Calculated properties

Bis(dimethylamino)dimethylsilane adsorbed on clean TiN(100) (1.16 nm² supercell) was studied in transition-state theory on optB88-vdW//r2SCAN+rVV10 (remark: not checked against measurements), where its Arrhenius E$_{des}$ for intact molecular desorption at 250 °C equals 1.28 eV, its log10 k$_{des}$ (k$_{des}$ in s⁻¹) for desorption of the intact molecule at 150 °C equals 5.2, its log10 k$_{des}$ (k$_{des}$ in s⁻¹) for desorption of the intact molecule at 250 °C equals 8.2, its log10 k$_{des}$ (k$_{des}$ in s⁻¹) for desorption of the intact molecule at 350 °C equals 10.1 and its log10 k$_{des}$ (k$_{des}$ in s⁻¹) for desorption of the intact molecule at 450 °C equals 11.5.
(cyclopentadienyl)tris(dimethylamido)hafnium adsorbed on a full inhibitor layer of hexafluoroacetylacetone (enol) (bound by Hhfac → C5HO2F6* + ½ H2; 2.0 per nm²) on clean W(110) surface (1.48 nm² supercell) was studied in transition-state theory on rev-vdW-DF2//r2SCAN+rVV10 (remark: not checked against measurements; with estimated vibrations), where its Arrhenius E$_{des}$ for intact molecular desorption at 250 °C equals 0.71 eV, its log10 k$_{des}$ (k$_{des}$ in s⁻¹) for desorption of the intact molecule at 150 °C equals 10.7 and its log10 k$_{des}$ (k$_{des}$ in s⁻¹) for desorption of the intact molecule at 250 °C equals 12.3.
3-hexyne adsorbed on amorphous Al$_2$O$_3$ with 7.2 OH/nm² (1.11 nm² supercell) was studied in transition-state theory on HSE06-D3(BJ)//r2SCAN+rVV10 (remark: not checked against measurements; includes a surface proton's move; one patch of a glass that a learned potential made; the slab has a lower form), where its Arrhenius E$_{des}$ for intact molecular desorption at 250 °C equals 0.75 eV, its log10 k$_{des}$ (k$_{des}$ in s⁻¹) for desorption of the intact molecule at 150 °C equals 7.9, its log10 k$_{des}$ (k$_{des}$ in s⁻¹) for desorption of the intact molecule at 250 °C equals 9.6, its log10 k$_{des}$ (k$_{des}$ in s⁻¹) for desorption of the intact molecule at 350 °C equals 10.8 and its log10 k$_{des}$ (k$_{des}$ in s⁻¹) for desorption of the intact molecule at 450 °C equals 11.6.
Within transition-state theory on r2SCAN+rVV10, tetrakis(dimethylamido)zirconium adsorbed on amorphous SiO$_2$ with 4.1 OH/nm² (1.45 nm² supercell) (remark: not checked against measurements; one patch of a glass that a learned potential made; the slab has a lower form) is found to have an Arrhenius E$_{des}$ for intact molecular desorption at 250 °C of 1.30 eV, a base-10 logarithm of the Arrhenius A factor for non-dissociative desorption in s⁻¹ at 250 °C of 21.2, a log10 k$_{des}$ (k$_{des}$ in s⁻¹) for desorption of the intact molecule at 150 °C of 5.6, a log10 k$_{des}$ (k$_{des}$ in s⁻¹) for desorption of the intact molecule at 250 °C of 8.6, a log10 k$_{des}$ (k$_{des}$ in s⁻¹) for desorption of the intact molecule at 350 °C of 10.6 and a log10 k$_{des}$ (k$_{des}$ in s⁻¹) for desorption of the intact molecule at 450 °C of 12.1.
Bis(ethylcyclopentadienyl)ruthenium adsorbed on a full inhibitor layer of 3-hexyne (bound by hexyne + H* → C6H11*; 2.7 per nm²), less one molecule per cell, on amorphous TiO$_2$ with 4.1 OH/nm² (1.46 nm² supercell) was studied in transition-state theory on HSE06-D3(BJ)//r2SCAN+rVV10 (remark: not checked against measurements; one patch of a glass that a learned potential made; with estimated vibrations), where its Arrhenius E$_{des}$ for intact molecular desorption at 250 °C equals 1.06 eV, its log10 k$_{des}$ (k$_{des}$ in s⁻¹) for desorption of the intact molecule at 150 °C equals 5.6, its log10 k$_{des}$ (k$_{des}$ in s⁻¹) for desorption of the intact molecule at 250 °C equals 8.0 and its log10 k$_{des}$ (k$_{des}$ in s⁻¹) for desorption of the intact molecule at 350 °C equals 9.6.
MoO2Cl2 adsorbed on a full inhibitor layer of acetylacetone (enol) (bound by Hacac → C5H7O2* + ½ H2; 2.5 per nm²), less one molecule per cell, on bare Ru(0001) (1.57 nm² cell) was studied in transition-state theory on optB88-vdW//r2SCAN+rVV10 (remark: not checked against measurements; with estimated vibrations), where its Arrhenius E$_{des}$ for intact molecular desorption at 400 °C equals 2.11 eV, its log10 k$_{des}$ (k$_{des}$ in s⁻¹) for desorption of the intact molecule at 250 °C equals -3.0, its log10 k$_{des}$ (k$_{des}$ in s⁻¹) for desorption of the intact molecule at 400 °C equals 1.6 and its log10 k$_{des}$ (k$_{des}$ in s⁻¹) for desorption of the intact molecule at 550 °C equals 4.5.
Within transition-state theory on ωB97M-V//r2SCAN+rVV10, ethanol adsorbed on amorphous HfO$_2$ with 6.7 OH/nm² (1.19 nm² supercell) (remark: not checked against measurements; one patch of a glass that a learned potential made) is found to have an Arrhenius E$_{des}$ for intact molecular desorption at 250 °C of 1.10 eV, a log10 k$_{des}$ (k$_{des}$ in s⁻¹) for desorption of the intact molecule at 150 °C of 4.4, a log10 k$_{des}$ (k$_{des}$ in s⁻¹) for desorption of the intact molecule at 250 °C of 6.9, a log10 k$_{des}$ (k$_{des}$ in s⁻¹) for desorption of the intact molecule at 350 °C of 8.6 and a log10 k$_{des}$ (k$_{des}$ in s⁻¹) for desorption of the intact molecule at 450 °C of 9.8.
Within transition-state theory on optB88-vdW//r2SCAN+rVV10, tetrakis(dimethylamido)hafnium adsorbed on a full inhibitor layer of ethanol (bound by EtOH + OH* → C2H5O* + H2O; 4.5 per nm²), less one molecule per cell, on hydroxylated monoclinic ZrO$_2$($\bar{1}$11) with 4.5 bridging OH nm⁻² (1.33 nm² supercell) (remark: not checked against measurements; with estimated vibrations) is found to have an Arrhenius E$_{des}$ for intact molecular desorption at 250 °C of 1.22 eV, a log10 k$_{des}$ (k$_{des}$ in s⁻¹) for desorption of the intact molecule at 150 °C of 8.1, a log10 k$_{des}$ (k$_{des}$ in s⁻¹) for desorption of the intact molecule at 250 °C of 10.9 and a log10 k$_{des}$ (k$_{des}$ in s⁻¹) for desorption of the intact molecule at 350 °C of 12.8.
Hydridodimethylaluminium adsorbed on amorphous Si$_3$N$_4$ with surface densities of 4.3 NH$_2$ and 4.3 NH per nm² (1.16 nm² supercell) was studied in transition-state theory on optB88-vdW//r2SCAN+rVV10 (remark: not checked against measurements; one patch of a glass that a learned potential made; the slab has a lower form), where its Arrhenius E$_{des}$ for intact molecular desorption at 250 °C equals 1.72 eV, its log10 k$_{des}$ (k$_{des}$ in s⁻¹) for desorption of the intact molecule at 150 °C equals -1.6, its log10 k$_{des}$ (k$_{des}$ in s⁻¹) for desorption of the intact molecule at 250 °C equals 2.3, its log10 k$_{des}$ (k$_{des}$ in s⁻¹) for desorption of the intact molecule at 350 °C equals 4.9 and its log10 k$_{des}$ (k$_{des}$ in s⁻¹) for desorption of the intact molecule at 450 °C equals 6.8.
Tricarbonyl(1,3-cyclohexadiene)ruthenium adsorbed on OH-terminated a-MoO$_3$ (4.1 OH/nm²) as a model for molybdenum native oxide (1.46 nm² supercell) was studied in transition-state theory on r2SCAN+rVV10 (remark: not checked against measurements; an electron probably moves on adsorption; one patch of a glass that a learned potential made), where its Arrhenius E$_{des}$ for intact molecular desorption at 250 °C equals 0.89 eV, its base-10 logarithm of the Arrhenius A factor for non-dissociative desorption in s⁻¹ at 250 °C equals 18.2, its log10 k$_{des}$ (k$_{des}$ in s⁻¹) for desorption of the intact molecule at 150 °C equals 7.5, its log10 k$_{des}$ (k$_{des}$ in s⁻¹) for desorption of the intact molecule at 250 °C equals 9.5, its log10 k$_{des}$ (k$_{des}$ in s⁻¹) for desorption of the intact molecule at 350 °C equals 10.9 and its log10 k$_{des}$ (k$_{des}$ in s⁻¹) for desorption of the intact molecule at 450 °C equals 11.9.
Within transition-state theory on rev-vdW-DF2//r2SCAN+rVV10, pivalic acid adsorbed on clean Mo(110) surface (1.12 nm² supercell) (remark: this method missed its lab check on desorption) is found to have an Arrhenius E$_{des}$ for intact molecular desorption at 250 °C of 1.85 eV, a log10 k$_{des}$ (k$_{des}$ in s⁻¹) for desorption of the intact molecule at 150 °C of -3.5, a log10 k$_{des}$ (k$_{des}$ in s⁻¹) for desorption of the intact molecule at 250 °C of 0.8, a log10 k$_{des}$ (k$_{des}$ in s⁻¹) for desorption of the intact molecule at 350 °C of 3.6 and a log10 k$_{des}$ (k$_{des}$ in s⁻¹) for desorption of the intact molecule at 450 °C of 5.6.
3-hexyne adsorbed on AlN(0001), with NH2 on three in four of the top Al atoms and NH3 on the rest (1.00 nm² cell) was studied in transition-state theory on r2SCAN+rVV10 (remark: not checked against measurements; the polar slab has an unscreened field), where its Arrhenius E$_{des}$ for intact molecular desorption at 250 °C equals 0.44 eV, its base-10 logarithm of the Arrhenius A factor for non-dissociative desorption in s⁻¹ at 250 °C equals 16.7, its log10 k$_{des}$ (k$_{des}$ in s⁻¹) for desorption of the intact molecule at 150 °C equals 11.5 and its log10 k$_{des}$ (k$_{des}$ in s⁻¹) for desorption of the intact molecule at 250 °C equals 12.5.
Within transition-state theory on optB88-vdW//r2SCAN+rVV10, MoOF4 adsorbed on wurtzite CoO(0001) with 5.7 bridging OH per nm² (a model of cobalt's native oxide) (1.40 nm² cell) (remark: not checked against measurements; includes a rearrangement of the surface; this method nearly closes the oxide's gap) is found to have an Arrhenius E$_{des}$ for intact molecular desorption at 250 °C of 2.64 eV, a log10 k$_{des}$ (k$_{des}$ in s⁻¹) for desorption of the intact molecule at 150 °C of -13.8, a log10 k$_{des}$ (k$_{des}$ in s⁻¹) for desorption of the intact molecule at 250 °C of -7.8, a log10 k$_{des}$ (k$_{des}$ in s⁻¹) for desorption of the intact molecule at 350 °C of -3.8 and a log10 k$_{des}$ (k$_{des}$ in s⁻¹) for desorption of the intact molecule at 450 °C of -0.8.
Within transition-state theory on HSE06-D3(BJ)//r2SCAN+rVV10, tricarbonyl(2,3-dimethylbutadiene)ruthenium adsorbed on amorphous Ta$_2$O$_5$ with 4.7 OH/nm² (1.27 nm² supercell) (remark: not checked against measurements; one patch of a glass that a learned potential made; the slab has a lower form) is found to have an Arrhenius E$_{des}$ for intact molecular desorption at 250 °C of 1.23 eV, a log10 k$_{des}$ (k$_{des}$ in s⁻¹) for desorption of the intact molecule at 150 °C of 3.6, a log10 k$_{des}$ (k$_{des}$ in s⁻¹) for desorption of the intact molecule at 250 °C of 6.4, a log10 k$_{des}$ (k$_{des}$ in s⁻¹) for desorption of the intact molecule at 350 °C of 8.3 and a log10 k$_{des}$ (k$_{des}$ in s⁻¹) for desorption of the intact molecule at 450 °C of 9.6.
Within transition-state theory on rev-vdW-DF2//r2SCAN+rVV10, bis(ethylcyclopentadienyl)ruthenium adsorbed on a full inhibitor layer of 2,2,6,6-tetramethyl-3,5-heptanedione (enol) (bound by Hthd → C11H19O2* + ½ H2; 1.3 per nm²), less one molecule per cell, on clean Cu(111) surface (1.48 nm² supercell) (remark: not checked against measurements; the inhibitors move aside, over an unknown barrier; with estimated vibrations) is found to have an Arrhenius E$_{des}$ for intact molecular desorption at 250 °C of 0.89 eV, a log10 k$_{des}$ (k$_{des}$ in s⁻¹) for desorption of the intact molecule at 150 °C of 7.6, a log10 k$_{des}$ (k$_{des}$ in s⁻¹) for desorption of the intact molecule at 250 °C of 9.7 and a log10 k$_{des}$ (k$_{des}$ in s⁻¹) for desorption of the intact molecule at 350 °C of 11.0.